Simulation summary

| formula | space group | system | method | remark | result |
|---|---|---|---|---|---|
| Au<sub>4</sub>BSi | C2/m | on the lattice of Pt4BSi | r²SCAN+rVV10 | - | electronic density of states near the Fermi level (within about 0.2 eV) 0.327 states/eV per atom |
| Nb<sub>3</sub>B<sub>4</sub> | Immm | +3.6% uniaxial strain along [100], other dimensions held | PBEsol | - | electronic density of states near the Fermi level (within about 0.2 eV) 0.296 states/eV per atom; energy relative to the unstrained structure 22.09 meV per atom; longitudinal stress in uniaxial tension (+) or compression (−) 18.62 GPa |
| ZrNi<sub>2</sub>Si<sub>2</sub> | I4/mmm | +1% biaxial strain in the (001) plane | HSE06 | - | electronic density of states near the Fermi level (within about 0.2 eV) 0.347 states/eV per atom; energy relative to the unstrained structure 1.654 meV per atom; mean biaxial stress (tension positive) 2.062 GPa |
| NbS (niobium monosulfide) | P-6m2 | +2% biaxial strain in the (10-10) plane, other dimensions held | r²SCAN+rVV10+SOC | - | electronic density of states near the Fermi level (within about 0.2 eV) 0.637 states/eV per atom; average Fermi velocity 5.603 10⁵ m/s; energy relative to the unstrained structure 17.54 meV per atom; mean biaxial stress (tension positive) 8.616 GPa |
| LaEuAg<sub>2</sub>Cu<sub>2</sub>Ge<sub>4</sub> | C222 | - | PBEsol | - | electronic density of states near the Fermi level (within about 0.2 eV) 0.757 states/eV per atom; spin polarization P close to the Fermi level 61.88 %; largest local magnetic moment (spin contribution) 6.723 μ_B |
| Cu<sub>2</sub>ZnPbSe<sub>4</sub> | I-42m | - | r2SCAN | - | electronic density of states near the Fermi level (within about 0.2 eV) 0.276 states/eV per atom |
| Ag2CuAl3 | P4/mmm | on the lattice of Rh2CuAl3 | PBEsol | - | electronic density of states near the Fermi level (within about 0.2 eV) 0.273 states/eV per atom; C11 171.7 GPa; C12 234.9 GPa; C13 217.1 GPa; C33 190.0 GPa; C44 51.08 GPa |
| MoCo<sub>3</sub>Si<sub>5</sub> | P3m1 | on the lattice of MoPt3Si5 | LDA | doubtful: a control may not isolate what it is meant to, or may not be quite as described | electronic density of states near the Fermi level (within about 0.2 eV) 0.476 states/eV per atom |
| epsilon-titanium monoxide | - | +0.75% biaxial strain in the (0001) plane | HSE06 | - | electronic density of states near the Fermi level (within about 0.2 eV) 0.065 states/eV per atom; energy relative to the unstrained structure 1.826 meV per atom; mean biaxial stress (tension positive) 3.757 GPa |
| AuIn<sub>2</sub>SnBi | P3m1 | +3% biaxial strain in the (0001) plane, other dimensions held | HSE12s | - | electronic density of states near the Fermi level (within about 0.2 eV) 0.407 states/eV per atom |
| Co<sub>3</sub>Sn<sub>4</sub> | R-3m | - | PBEsol | - | electronic density of states near the Fermi level (within about 0.2 eV) 0.491 states/eV per atom; spin polarization P close to the Fermi level 5.86 %; Hill-averaged shear modulus G<sub>H</sub> 38.04 GPa; Young's modulus E in the Hill approximation 103.5 GPa; C11 169.2 GPa; C12 100.4 GPa |
| Zr<sub>5</sub>Au<sub>4</sub>Co | P4/mmm | on the lattice of Zr5Rh4Co | r2SCAN | - | electronic density of states near the Fermi level (within about 0.2 eV) 0.959 states/eV per atom |